Computed values

- ordered Ge0.4Si0.6C (Imm2, no. 44), ultrathin sheet, thickness 1 layer: PBEsol (remark: doubtful) work function 4.58 eV
- B1 gallium phosphide(001) slab, slab thickness = 12.7 Å: PBEsol work function 4.80 eV [experimental value: GaP (F-43m): work function = 4.7 eV]
- ordered Zr0.8Ti0.2N(110) slab (I4/m, no. 87), slab thickness = 5.0 Å: HSE06 work function 2.42 eV
- BaMnP(100) slab (P4/nmm, no. 129), slab thickness = 7.5 Å: r2SCAN work function 2.88 eV
- Ir3B2 (Fdd2), (010) surface, 6.0 Å film: PBEsol work function 5.26 eV
- Mn6Co5Ga(010) slab (Cmmm, no. 65), slab thickness = 18.1 Å: r2SCAN work function 4.35 eV
- ZnSnSbBi, thin (11-20)-oriented layer, slab thickness of about 9 Å, surface indexed in the ordered cell: PBEsol work function 4.37 eV
- Sc2IrAl(110) slab (P4/mmm, no. 123), slab thickness = 11.6 Å: PBEsol work function 4.04 eV
- Ni2CuIn (I-4m2), (100) surface, 5.6 Å film: LDA work function 4.80 eV
- CaAuCuGe2(100) slab (I-4m2, no. 119), slab thickness = 10.6 Å: PBEsol work function 4.17 eV
- Hf2ZrN (Pnna), (110) surface, 9.4 Å film: r2SCAN work function 3.28 eV
- V4N3 (I4/mmm), (100) surface, 4.0 Å film: HSE06 work function 3.37 eV
- YNpSb2(110) slab (P4/mmm, no. 123), slab thickness = 6.1 Å: PBEsol+SOC work function 4.07 eV
- AgAl3(100) slab (P4/nmm, no. 129), slab thickness = 5.7 Å: TM work function 4.13 eV
- In2BP3(100) slab (I-4m2, no. 119), slab thickness = 7.5 Å: LDA work function 4.77 eV
- SnAu(110) slab (Pm-3m, no. 221), slab thickness = 7.4 Å: PBEsol work function 4.48 eV
- Hf3CoGe2(001) slab (Pnma, no. 62), slab thickness = 5.1 Å: PBEsol work function 4.20 eV
- La3Pt2NiZnSn2(010) slab (Amm2, no. 38), slab thickness = 12.9 Å: PBEsol work function 2.75 eV
- CoPt4Ni(101) slab (P4/mmm, no. 123), slab thickness = 10.5 Å: r2SCAN+rVV10 work function 4.98 eV
- Ca4Rh2Zn3(001) slab (C2/m, no. 12), slab thickness = 13.1 Å: LDA work function 1.78 eV
- Sr8Ag(100) slab (I4/mmm, no. 139), slab thickness = 20.5 Å: r2SCAN+SOC work function 2.59 eV
- CoSe (cobalt(II) selenide), Te at the Se position in a sheet, on 1 of 18 sublattice sites: r2SCAN (remark: doubtful) work function 4.43 eV
- NbTi5C6(010) slab (C2/m, no. 12), slab thickness = 9.2 Å: r2SCAN+SOC work function 3.69 eV
- Sr3RuC4(010) slab (C2/m, no. 12), slab thickness = 9.4 Å: r2SCAN work function 3.39 eV
- Zr4BTe4(010) slab (C2/m, no. 12), slab thickness = 3.7 Å: PBEsol work function 4.11 eV
- YbHg2 (P6/mmm), (10-11) surface, 10.6 Å film: PBEsol work function 3.54 eV
- LaAu2GaSi(100) slab (P4/nmm, no. 129), slab thickness = 8.7 Å: r2SCAN+D3(BJ) work function 4.21 eV
- BaIn4Bi2(100) slab (P42/mnm, no. 136), slab thickness = 9.1 Å: r2SCAN work function 3.92 eV
- YS (yttrium monosulfide), thin (001)-oriented layer, roughly 11 Å in thickness, outermost Y sites occupied by Gd: HSE06 (remark: doubtful: this k-mesh is coarse for a metal) work function 1.93 eV
- Sc2HfGa, thin (110)-oriented layer, about 9 Å thick, orientation given in the ordered crystal's axes, with aluminum in place of the outermost gallium: HSE06 work function 3.71 eV
- Sb5Se8(001) slab (F-43m, no. 216), slab thickness = 5.8 Å: TM work function 4.65 eV
- ScVAu4(110) slab (P4/mmm, no. 123), slab thickness = 9.7 Å: PBEsol work function 4.50 eV